1. gaseous Si(NiPr2), name: (diisopropylamido)silicon: G0W0@ωB97X-D3(BJ)//ωB97X-D3(BJ) (remark: not checked against measurements) binding energy of occupied level 13 (counted from the highest, with levels of like energy grouped) 16.0 eV, binding energy of occupied level 14 (counted from the highest, with levels of like energy grouped) 16.8 eV, binding energy of occupied level 15 (counted from the highest, with levels of like energy grouped) 18.8 eV, binding energy of occupied level 16 (counted from the highest, with levels of like energy grouped) 20.0 eV, binding energy of occupied level 17 (counted from the highest, with levels of like energy grouped) 22.5 eV, binding energy of occupied level 18 (counted from the highest, with levels of like energy grouped) 23.5 eV
2. gaseous SnH3(CF3), name: trihydrido(trifluoromethyl)tin: binary-encounter-Bethe (BEB) theory on G0W0 levels//ωB97X-D3(BJ) (remark: not checked against measurements) electron energy at the peak of the ionization cross section 88 eV
3. VN (vanadium nitride) in Fm-3m, No. 225, stretched along [110], otherwise unconstrained: r2SCAN meta-GGA (remark: in r2SCAN the structure is unstable, or nearly so, even before it's strained) distance between the V-N neighbours that the load stretches most (at 12.5% tensile strain) 2.127 Å, distance between the V-N neighbours that the load stretches most (at 15% tensile strain) 2.149 Å, distance between the V-N neighbours that the load stretches most (at 17.5% tensile strain) 2.174 Å, distance between the V-N neighbours that the load stretches most (at 20% tensile strain) 2.199 Å, distance between the V-N neighbours that the load stretches most (at 22.5% tensile strain) 2.226 Å, distance between the V-N neighbours that the load stretches most (at 25% tensile strain) 2.254 Å
4. substitutional fluorine impurity (F_O) in an amorphous oxide of In and Zn in the atomic ratio 2:1, charge state +1, F⁻ ion bound to Zn (2.10 Å), In (2.14 Å) and In (2.18 Å): r2SCAN meta-GGA (remark: a learned potential made the glass) highest harmonic wavenumber of the defect's atoms, with the host held 416 cm-1, Bader charge of that F -0.80 e
5. TiF adsorbed on C-precovered (10.7 nm⁻²) Al-terminated Al3Ti(110), 1.4 nm² surface supercell: rev-vdW-DF2 (remark: this method missed its lab check on clean surfaces; the surface itself rearranges; the layer has a lower arrangement that the search missed; may include a further rebuilding of the surface) formation energy (against Ti(s), HF(g) and H2(g)) -3.76 eV
6. bixbyite In2O3 in Ia-3, Ge on In's site, S6-symmetric In site, charge +1: r²SCAN + T-matrix (remark: not checked against measurements; the defect's scattering is probably a little low; a charged defect's resonance can depend on the cell's size) lowest resonant phonon-scattering frequency (sharp or broad, from the scattering phase shifts) 4.0 THz
7. supported Nb_3 cluster on bare GaN(10-10), minimum-energy configuration found, non-reacted with the surface: r²SCAN+rVV10 (remark: this method missed its lab check; the intact adatom is only metastable; rests on an intact structure that is metastable against reacting with the surface; the flat form isn't level) energy to detach one atom as an isolated adatom 1.03 eV
8. the aqueous cleavage of the Ge-Si bond of GeH2(OH)-SiH3 (a cluster model of SiGe) by F⁻ with NH4⁺, 3 further explicit waters, etchant at 1 mol/L, its parts already together, associative path: ωB97M-V/SMD//B3LYP-D4 (remark: this method missed its lab check; ωB97M-V's barriers for Ge and SiGe are far above those from measured etch rates) gas-phase electronic part of the Gibbs energy barrier at 25 °C 113.5 kJ/mol, continuum solvation part of the Gibbs energy barrier at 25 °C -22.0 kJ/mol, zero-point part of the Gibbs energy barrier at 25 °C -7.3 kJ/mol, thermal enthalpy part of the Gibbs energy barrier at 25 °C 0.5 kJ/mol, entropic (-TΔS) part of the Gibbs energy barrier at 25 °C 50.3 kJ/mol
9. the gas-phase dissociative electron attachment e⁻ + CoCp(chd) → Co(chd)⁻ + Cp, chd: 1,3-cyclohexadiene: B2GP-PLYP-D3(BJ)//ωB97X-D3(BJ) (remark: not checked against measurements; the double hybrid and the other functionals disagree; a ground state's spin is unsure) thermochemical threshold energy at 0 K 5.28 eV
10. hydroxylated monoclinic HfO2(-111) with terminal and bridging OH densities of 2.3 and 2.3 nm⁻² respectively, band of the Si-O stretch of O bonded to three Hf and Si (one mode per cell) at the reacting site after the step O-H* + SiCl4 → O-SiCl3* + HCl, 1.3 nm² supercell: r²SCAN+rVV10 (remark: such values missed their lab check in r2SCAN+rVV10; the product may have lower forms) harmonic wavenumber 585 cm-1, harmonic wavenumber with D in place of H 585 cm-1
11. gas-phase dissociative electron attachment e⁻ + PtCl2(tmeda) → PtCl2⁻ + tmeda, tmeda: tetramethylethylenediamine: ωB97M-V//ωB97X-D3(BJ) (remark: not checked against measurements) thermochemical threshold energy at 0 K -0.20 eV
12. oxidation of the Si–Ge bond in the SiGe cluster model Si(OH)3-GeH3 by ClO⁻ in water, one-step oxidation, [etchant] = 1 M, 3 extra explicit H2O: ωB97M-V/SMD//B3LYP-D4 (remark: this method missed its lab check) Gibbs energy of the reactant complex relative to the separated reactants (25 °C) 13.1 kJ/mol, Gibbs energy of the transition state relative to the separated reactants (Si-O forms, Ge-O forms, Si-Ge breaks and O-Cl breaks, 25 °C) 36.1 kJ/mol, Gibbs energy of the product complex relative to the separated reactants (25 °C) -441.9 kJ/mol
13. LaLuO3 (perovskite), epitaxial (111) film, in-plane biaxial strain of 0%, orthorhombic Pnma: r²SCAN+rVV10 (remark: not checked against measurements) strain energy relative to the stress-free cell 10.0 meV per formula unit, mean in-plane stress (positive if tensile) -1.4 GPa
14. h-BN-like bulk AlN (layers kept flat) with 18.8% of the cations replaced by Mg and 6.25% of the N atoms removed for charge compensation, zero pressure, one Al39Mg9N45 SQS: r²SCAN+rVV10 effective coordination number of Al 4.4, mean bond length of Al 1.940 Å, effective coordination number of Mg 4.1, mean bond length of Mg 2.041 Å, effective coordination number of N 4.6, mean bond length of N 1.953 Å
15. substitutional nitrogen impurity (N_O) in an amorphous oxide of In and Ga in the atomic ratio 1:5: HSE06 hybrid DFT (remark: a learned potential made the glass; not checked against measurements, and a related check on crystals missed; the sites that gave a value needn't be typical) standard deviation over sites of the reaction energy of filling the O vacancy (from ½N2, charge +2 when empty and -1 when filled, Fermi level at the conduction band minimum) 1.14 eV
16. hydroxylated (101) face of α-cristobalite SiO2 with 4.9 OH nm⁻² present as single silanols, band of the O-H stretch of hydrogen-bonded OH bonded to Hf and Si (one mode per cell) at the reacting site after the step O-HfI3* + H → O-HfI2* + HI (earlier: HfI4 binds at O-H and loses I as HI), 1.6 nm² supercell: rev-vdW-DF2 (remark: not checked against measurements; the product may have lower forms) infrared intensity (per cell, field normal to the surface) 1.8 km/mol
17. Zr (zirconium) in P6_3/mmc, No. 194, B hopping between interstitial positions, at the highest-energy saddle point for 3D diffusion, B coordinated by 6 Zr: r2SCAN meta-GGA shortest B-Zr distance 2.23 Å, distance of B from the nearest ideal Zr site 1.68 Å, length of B's hop 1.79 Å
18. β-gallium oxide in C2/m, No. 12, Li-on-Ga substitution complexed with a Zn-on-Ga substitution (LiGa–ZnGa), charge-state-specific ground-state geometry: r2SCAN meta-GGA (remark: not checked against measurements) relaxation volume (charge -1, Fermi level at the valence band top) 7.1 Å³, relaxation volume (charge -1, Fermi level at the conduction band bottom) -0.1 Å³, slope of the formation energy with tensile biaxial strain in the (001) plane (charge -1, Fermi level at the valence band top) -188 meV/%, slope of the formation energy with tensile strain under uniaxial stress along [100] (charge -1, Fermi level at the valence band top) -118 meV/%
19. a-InZnO (In:Zn = 1:5), O atom (bonded to 4 Zn; 2.96 Å from the defect) at interstitial H (charge -1; as H on metal; nearest metals Zn at 1.6 Å, Zn at 1.8 Å, Zn at 2.2 Å, Zn at 3.3 Å and Zn at 3.3 Å): LAK on r²SCAN geometries (remark: such values missed their lab check; a learned potential made the glass; usually not the lowest form at this charge; includes a lasting rearrangement of the glass) quadrupole coupling C_Q of ¹⁷O -3.58 MHz
20. CuAl2 (copper dialuminide) in I4/mcm, No. 140, pair of substitutional manganese atoms on the Cu sublattice, θ-phase, 96 lattice sites per supercell, pair distance 2.33 Å on sites nominally 2.40 Å apart, sharing 4 host neighbours, AFM-coupled moments: RPBE on rescaled r²SCAN geometries (remark: not checked against measurements; the functionals find different magnetic states) binding energy (positive if they attract) 0.242 eV
21. m-zirconia, Nb-on-Zr substitution complexed with F in an interstitial position (Nb_Zr–F_i), q = 0: r2SCAN meta-GGA Bader charge of Zr (one atom 4.6 Å from the defect's centre) 2.67 e
22. amorphous In-Ga oxide (In:Ga = 2:1), In atom (bonded to 6 O; 3.26 Å from the defect) at an O vacancy with one H 4.1 Å away (charge -1; as H on metal; the missing O was bonded to 1 In and 2 Ga; the metals nearest to the vacant site are In at 1.6 Å, In at 1.6 Å, In at 2.9 Å, In at 3.2 Å and Ga at 3.5 Å): r2SCAN meta-GGA (remark: such values missed their lab check, which had only other elements; a learned potential made the glass; metals trap two of the electrons, and in HSE06 such forms are almost never as stable as charge +1) quadrupole coupling C_Q of ¹¹⁵In 243 MHz, field-gradient asymmetry η 0.40
23. the reaction Ni(tmeda)Cl2* + Al(CH3)2* → Ni(tmeda)Cl* + Al(CH3)2Cl* on Al-terminated Ni2Al3(10-11), tmeda: tetramethylethylenediamine: harmonic transition-state theory on rev-vdW-DF2 (remark: this method missed its lab check on barriers; a lower path, on which other bonds change too, may exist; a much lower path may exist) log10 of the forward rate constant in s⁻¹ (200 °C, per site at unit coverages) -1.2, log10 of the forward rate constant in s⁻¹ (300 °C, per site at unit coverages) 1.3, log10 of the forward rate constant in s⁻¹ (400 °C, per site at unit coverages) 3.0, log10 of the backward rate constant in s⁻¹ (300 °C, per site at unit coverages) -3.2
24. ordered Mg0.75Cd0.25Te in P-43m, No. 215, Si in an interstitial position (Si_i), chemically ordered alloy: r²SCAN+rVV10 with HSE06 band edges (remark: a lower state may be missing; the guest may have taken a host atom's site; spin-orbit coupling matters here, and is left out; an unsure finite-size correction; the host's gap may be too narrow) transition level above valence band (+4/+2) 0.30 eV, transition level below conduction band (+4/+2) 2.45 eV